Computed values

When a phosphorus interstitial defect in cubic GaAs (charge state +1) is calculated with r2SCAN, the on-site force constant of P (softest direction) is 7.2 eV/Å², the on-site force constant of P (intermediate direction) is 12.6 eV/Å² and the on-site force constant of P (stiffest direction) is 14.8 eV/Å². We ran HSE06 on a phosphorus substitutional on silicon in zinc-blende Ge0.5Si0.5 in F-43m (ordered cell, defect charge +1) and found that its on-site force constant of P (in any direction) is 12.3 eV/Å². When P on As's site in zinc-blende InAs in F-43m (neutral) is calculated with PBEsol (remark: the host's gap nearly or wholly closes in this functional), the on-site force constant of P (in any direction) is 9.3 eV/Å². We ran HSE06 on a phosphorus substitutional on nitrogen in beta-Si3N4 (N(6h) site, q = 0, P relaxed off-center) (remark: its small supercell probably lowers the symmetry) and found that its on-site force constant of P (softest direction) is 8.8 eV/Å², its on-site force constant of P (intermediate direction) is 26.5 eV/Å² and its on-site force constant of P (stiffest direction) is 37.2 eV/Å². We ran PBEsol on cubic BP and found that its on-site force constant of P (in any direction) is 22.4 eV/Å². When zinc-blende GaP in F-43m is calculated with HSE06, the on-site force constant of P (in any direction) is 13.5 eV/Å². We ran r2SCAN on P on O's site in wurtzite ZnO in P63mc (charge -1) and found that its on-site force constant of P (softest direction) is 16.2 eV/Å², its on-site force constant of P (intermediate direction) is 16.6 eV/Å² and its on-site force constant of P (stiffest direction) is 16.6 eV/Å². When a phosphorus interstitial defect in zinc-blende BAs (charge state -1) is calculated with r2SCAN, the on-site force constant of P (softest direction) is 9.6 eV/Å², the on-site force constant of P (intermediate direction) is 23.5 eV/Å² and the on-site force constant of P (stiffest direction) is 30.8 eV/Å².